Calculated properties

Crystal & Symmetry & Theory & Remark & Result \\
\hline
Ta$_{4}$NbBi & Amm2, no. 38 & SevenNet-l3i5 (machine-learned potential) & doubtful: it relaxed to a cell whose proportions differ from the given one's by over 8% & Voigt–Reuss–Hill shear modulus 18.49 GPa; Young's modulus (Voigt–Reuss–Hill average) 53.52 GPa; highest Γ-point phonon frequency of the simulation cell 161.5 cm^-1; alloy formation enthalpy from the Cmmm parent compounds Nb$_{5}$Bi and Ta$_{5}$Bi 11.02 meV atom⁻¹; VRH Poisson's ratio 0.447; polycrystalline longitudinal elastic wave velocity v$_{l}$ 3.626 km s⁻¹ \\
CsRhSe$_{2}$ & P-3m1, no. 164 & PET-OMat-S (machine-learned potential) & - & Voigt–Reuss–Hill shear modulus 26.28 GPa; Young's modulus (Voigt–Reuss–Hill average) 67.10 GPa; C$_{11}$ 93.45 GPa; C$_{12}$ 32.35 GPa; C$_{13}$ 28.23 GPa; C$_{33}$ 86.50 GPa \\
Ca$_{2}$SnPtO$_{6}$ & C2/m, no. 12 & PET-OMAD-S (machine-learned potential) & - & Voigt–Reuss–Hill shear modulus 70.12 GPa; Young's modulus (Voigt–Reuss–Hill average) 181.0 GPa; highest Γ-point phonon frequency of the simulation cell 667.8 cm^-1; alloy formation enthalpy from the Cmcm parent compounds CaPtO$_{3}$ and CaSnO$_{3}$ 15.32 meV atom⁻¹; VRH Poisson's ratio 0.291; polycrystalline longitudinal elastic wave velocity v$_{l}$ 5.855 km s⁻¹ \\
ZrHfPt & P4/nmm, no. 129 & PET-OMat-S (machine-learned potential) & - & Voigt–Reuss–Hill shear modulus 50.65 GPa; Young's modulus (Voigt–Reuss–Hill average) 135.9 GPa; C$_{11}$ 224.2 GPa; C$_{12}$ 125.1 GPa; C$_{13}$ 118.3 GPa; C$_{33}$ 153.3 GPa \\
ordered ZnSe$_{0.75}$Te$_{0.25}$ & Cm, no. 8 & MACE-MPA-0 (machine-learned potential) & - & Voigt–Reuss–Hill shear modulus 22.57 GPa; Young's modulus (Voigt–Reuss–Hill average) 59.13 GPa; VRH Poisson's ratio 0.310; polycrystalline longitudinal elastic wave velocity v$_{l}$ 3.989 km s⁻¹; shear sound speed (polycrystalline) 2.093 km s⁻¹; elastic-constant Debye temperature T$_{D}$ 237.6 K \\
Mg$_{2}$HfZrCu$_{4}$ & P4/mmm, no. 123 & PET-MAD-S 1.6 (machine-learned potential) & - & Voigt–Reuss–Hill shear modulus 45.71 GPa; Young's modulus (Voigt–Reuss–Hill average) 118.7 GPa; C$_{11}$ 169.3 GPa; C$_{12}$ 45.69 GPa; C$_{13}$ 79.44 GPa; C$_{33}$ 137.4 GPa \\
KRbNaInF6 & F-43m & PET-MAD-S 1.6 (machine-learned potential) & - & Voigt–Reuss–Hill shear modulus 23.23 GPa; Young's modulus (Voigt–Reuss–Hill average) 59.43 GPa; highest Γ-point phonon frequency of the simulation cell 525.1 cm^-1; VRH Poisson's ratio 0.279; polycrystalline longitudinal elastic wave velocity v$_{l}$ 4.390 km s⁻¹; shear sound speed (polycrystalline) 2.429 km s⁻¹ \\
Al$_{3}$GaS$_{4}$Te$_{2}$ & Cm, no. 8 & PET-OMAD-S (machine-learned potential) & - & Voigt–Reuss–Hill shear modulus 20.48 GPa; Young's modulus (Voigt–Reuss–Hill average) 49.66 GPa; highest Γ-point phonon frequency of the simulation cell 460.8 cm^-1; alloy formation enthalpy from the I41md parent compounds Ga$_{2}$S$_{2}$Te and Al$_{2}$S$_{2}$Te 0.029 meV atom⁻¹; VRH Poisson's ratio 0.212; polycrystalline longitudinal elastic wave velocity v$_{l}$ 3.972 km s⁻¹ \\
CsK$_{2}$YNb$_{2}$O$_{8}$ & P-3m1, no. 164 & GGA-PBEsol & - & Voigt–Reuss–Hill shear modulus 26.47 GPa; Young's modulus (Voigt–Reuss–Hill average) 66.11 GPa; C$_{11}$ 93.92 GPa; C$_{12}$ 31.04 GPa; C$_{13}$ 18.28 GPa; C$_{33}$ 76.21 GPa \\
LiZrRhGe & F-43m, no. 216 & PET-MAD-S 1.6 (machine-learned potential) & - & Voigt–Reuss–Hill shear modulus 40.15 GPa; Young's modulus (Voigt–Reuss–Hill average) 109.1 GPa; C$_{11}$ 152.3 GPa; C$_{12}$ 117.0 GPa; C$_{44}$ 68.94 GPa; VRH Poisson's ratio 0.359 \\
CdZn3Te2Se2 & Pmm2 & MACE-MPA-0 (machine-learned potential) & - & Voigt–Reuss–Hill shear modulus 19.69 GPa; Young's modulus (Voigt–Reuss–Hill average) 51.76 GPa; highest Γ-point phonon frequency of the simulation cell 196.6 cm^-1; alloy formation enthalpy from the Pmm2 parent compounds CdZn$_{3}$Se$_{4}$ and CdZn$_{3}$Te$_{4}$ 20.50 meV atom⁻¹; VRH Poisson's ratio 0.315; polycrystalline longitudinal elastic wave velocity v$_{l}$ 3.705 km s⁻¹ \\
In$_{2}$Al$_{3}$As$_{4}$P & R3m, no. 160 & PET-OMAD-S (machine-learned potential) & - & Voigt–Reuss–Hill shear modulus 30.66 GPa; Young's modulus (Voigt–Reuss–Hill average) 79.29 GPa; C$_{11}$ 109.8 GPa; C$_{12}$ 43.67 GPa; C$_{13}$ 35.98 GPa; C$_{33}$ 124.2 GPa \\